{"compound": "Pd7Cu", "space_group": "Fm-3m", "method": "r2SCAN meta-GGA", "average volume per atom [Å^3/atom]": 14.6}